Within PBEsol, Ge_Si (site 2 of 3) in silicon carbide [C2] (1 of 15 replaced) (remark: doubtful: the cells may differ in a second way, such as a distortion that only some of them made, so their differences needn't come from the stated change) is found to have a density of states within about 0.4 eV of the Fermi level of 0.177 states/eV per atom.
Neutral Ba_In in Ba₂OsInO₆ [Fm-3m] (40-atom host supercell) was studied in GAM (remark: not the ground state), where its net spin moment of the cell equals 11 μB and its largest spin moment on one atom equals 1.978 μB.